Simulation summary

- monoclinic ZrO2 in P21/c, nitrogen atom occupying an oxygen lattice site next to a silicon atom occupying a zirconium lattice site, charge 0, spin 1/2, on the O site with 4 Zr at a mean 2.21 Å, about C1 symmetry, nucleus: Zr with 6 O at 2.00 to 2.27 Å and 1 N at 2.86 Å, 2.86 Å from the atom with the most spin: DFT-HSE06 (remark: this charge is never the stable one; the isotropic part is numerically unsure by about 3 MHz; the isotropic part lacks core polarization) ⁹¹Zr hyperfine interaction tensor eigenvalue closest to zero 0.72 MHz, ⁹¹Zr principal hyperfine coupling constant of intermediate magnitude 0.81 MHz, ⁹¹Zr hyperfine interaction tensor eigenvalue of greatest magnitude -3.34 MHz